- non-crystalline InGaZnO4, O atom (neighbours Ga at 1.82 Å (which has 4 O), Ga at 1.84 Å (4 O), Zn at 2.05 Å (6 O); 2.88 Å from the defect) at an O vacancy (charge 0; the missing O was bonded to 2 Ga and 1 Zn; nearest metals Ga at 1.1 Å, Zn at 2.1 Å, Ga at 2.8 Å, Ga at 3.0 Å and Ga at 3.2 Å): HSE06 ΔSCF on r2SCAN geometries (remark: not checked against measurements; a learned potential made the glass) core-level O 1s binding-energy shift (relative to its element's mean in the defect-free film) 0.12 eV